gaseous WCp2⁻, doublet, anion of: bis(cyclopentadienyl)tungsten by ωB97X-D3(BJ) => shortest center-to-ligand W-C distance 2.246 Å, maximum centre-to-ligand W–C distance 2.361 Å, Cp(centroid)–W–Cp(centroid) angle 177 degrees
gaseous W(tBu)F5⁺, doublet, in loosely held pieces, cation of: (tert-butyl)pentafluorotungsten by ωB97X-D3(BJ) => d$_{min}$(W–C) 3.982 Å, d$_{min}$(W–F) 1.810 Å